Simulation summary

compound; symmetry; case; theory; remark; result; lab value
GeSi2O6; C2; -; DFT-r2SCAN; doubtful; harmonic mean of the directional hole effective masses 3.342 m0; -
rock-salt SnTe; Fm-3m; (001)-plane biaxial strain: -1.5%; DFT-PBE; -; "strain energy per atom 5.454 meV atom⁻¹; half-trace of the in-plane stress tensor (compression negative) -1.845 GPa"; -
alpha-LiAlO2; R-3m; -; HSEsol; -; calculated Eg 8.27 eV; -
PbSnSSe; Pmm2; -; DFT (LDA); doubtful; "VRH shear modulus G 26.55 GPa; isotropic Young's modulus in the Voigt–Reuss–Hill (VRH) scheme 68.11 GPa; Poisson's ratio (Hill) 0.283; speed of sound (longitudinal, polycrystalline) 3.508 km s⁻¹; polycrystalline transverse sound velocity 1.931 km s⁻¹; Debye temperature (elastic) 217.8 K"; -
Sc2GeSiO7; Cm; -; WC; -; effective mass of electrons 2.25 m0; -
TaNbN2; P4/mmm; -; DFT (LDA); without LO-TO splitting; highest phonon wavenumber at q = 0 (without LO–TO splitting) 502 cm^-1; -
La3Pb; Pm-3m; -; DFT (LDA); -; "mean density of states in a window of roughly ±0.2 eV centred on EF 1.228 states/eV per atom; VRH shear modulus G 23.92 GPa; isotropic Young's modulus in the Voigt–Reuss–Hill (VRH) scheme 61.61 GPa; C11 69.73 GPa; C12 37.67 GPa; C44 31.29 GPa"; -
Sc2InAlN4; P2/m; under +5.4% shear between [100] and [010]; DFT-PBEsol; -; "average nearest-neighbour interatomic distance 2.155 Å; minimum first-shell distance around Al 2.114 Å; d_max from Al to its first coordination shell 2.237 Å"; -
Hf2N2S; P63/mmc; -3% biaxial strain in the (0001) plane; r²SCAN+rVV10; -; effective mass of electrons 0.40 m0; -
SrCd3F8; Pm-3m; at p = 8 GPa; GW (G0W0 from PBE); -; calculated lowest direct bandgap 6.543 eV; -
MoCrB8; C2/m; -1.6% uniaxial strain along [010]; DFT-PBEsol; -; "d_max from B to its first coordination shell 2.261 Å; average lateral strain 0.248 %"; -
YLuO3; P3m1; -; MACE-MPA-0 (machine-learned potential); -; bulk modulus B0 155 GPa; -
NbSe2Br2; C2/m; +3.6% biaxial (001) strain at constant perpendicular cell length; PBE+D3(BJ); doubtful; static relative permittivity 8.4; -
Fe3Co4Pt; Cmmm; uniaxial [001] strain of +1.2%; DFT-PBEsol; -; average volume per atom 11.6 A^3/atom; -
α-SnO; -; (001)-plane biaxial strain: +2%; DFT (LDA); doubtful: the gap is so narrow that the bands may be crossed or inverted; calculated lowest direct bandgap 1.682 eV; unstrained SnO (P4/nmm): smallest direct gap = 2.5 eV
NbAs; I41md; (001)-plane biaxial strain: -1.2%; CHGNet 0.3.0 (machine-learned potential); -; lowest Γ-point phonon frequency excluding acoustic modes (imaginary reported as negative) 81.07 cm^-1; -